r2SCAN gives K4BaF6 (space group R-3c) an average volume per atom of 20.8 Å3/atom.